Within r²SCAN+rVV10, TlGeAsTe3 (P21/m) is found to have a formation energy of -0.10 eV/atom.
Within r2SCAN, intermetallic Sr5Al4 (C2/m) is found to have a formation energy of -0.17 eV/atom.
cesium sodium copper oxide (CsNa2CuO2) (Pnnm) was studied in r2SCAN, where its formation energy equals -1.21 eV/atom.
Sc3Np(BO3)4 (R3) was studied in r²SCAN+U, where its formation energy equals -3.32 eV/atom.